AlAs (aluminum arsenide), Sn_Al center, 1 in every 27 substituted by r²SCAN => theoretical widest gap in the density of states around EF 1.615 eV, theoretical ε(lowest unoccupied) − ε(highest occupied) 0.000 eV; vs experiment: undoped AlAs (F-43m): band gap = 2.15 eV (300 K)
(100) In₂CuAgSe₄ surface in #121, film 5.9 angstroms in thickness by r²SCAN => electron affinity 4.83 eV
IrRhNi2Al4, (11-20) film, about 8 Å thick ({110} on the underlying cubic axes), with Ga for the outermost Al by N12 => electronic density of states near the Fermi level (within about 0.2 eV) 0.459 states/eV per atom
(100) GaCuPt₄ surface in #12, film 22.0 angstroms in thickness by r2SCAN+SOC => work function φ 5.57 eV
GaInPAs in #8, Pb_Ga center (site 2 of 2), 12.5% Pb-doped by PBEsol => theoretical ε(lowest unoccupied) − ε(highest occupied) 0.000 eV
(110) AgZrHfMg surface in #99, film 11.1 angstroms in thickness by mTASK => work function φ 3.20 eV
(010) Sn₂GeSi surface in #11, 6.4 Å film with H-terminated surfaces by vdW-DF2 (remark: doubtful: it includes the strain energy of another functional's geometry) => γ (relative to bulk and molecular H₂) 0.417 J/m^2
FeF₂ (iron(II) fluoride) in #12, (110) surface, film 3.7 angstroms in thickness by r²SCAN (remark: not the ground state) => ionisation energy 4.92 eV
A15 AlMo₃ by r2SCAN+D3(BJ) => electronic density of states near the Fermi level (within about 0.4 eV) 0.417 states/eV per atom
(100) Ta₂HfGe₂ surface in #127, film 10.4 angstroms in thickness by LDA => theoretical electronic band gap 0.00 eV
(110) GaPdY₂ surface in #123, film 4.9 angstroms in thickness by WC (remark: doubtful) => electronic density of states near the Fermi level (within about 0.2 eV) 1.240 states/eV per atom
ZnHgMg₂S₄ in #121 by MACE-MPA-0 (machine-learned potential) => G_VRH 21.00 GPa, Hill-averaged Young's modulus 56.20 GPa, C11 73.99 GPa, C12 51.27 GPa, C13 49.50 GPa, C33 72.06 GPa
SnY₄SbSeS in #10 by PET-OMat-S (machine-learned potential) => G_VRH 34.71 GPa, Hill-averaged Young's modulus 88.10 GPa, highest Γ-point phonon frequency of the simulation cell 214.9 cm-1, mixing enthalpy with respect to P2/m Y₄SnSbSe₂ and P2/m Y₄SnSbS₂ 2.281 meV/atom, νH 0.269, polycrystalline longitudinal elastic wave velocity vl 4.442 km s⁻¹
SnZrS₂Se₂ in #12, sheet, 1L by HSE06+D3 => mean nearest-neighbor separation 2.605 Å, vertical distance between the top and bottom atoms 3.189 Å, lattice constant a 3.714 Å, lattice constant b 6.558 Å
Cu₃AsS₄ in #121, Rh_As center, 1 in every 4 substituted by PBEsol => substitutional energy -0.25 eV
PdBa₂Ge in #160 by PET-MAD-S 1.6 (machine-learned potential) => lowest optical phonon frequency at Γ (imaginary shown as negative) 56.54 cm-1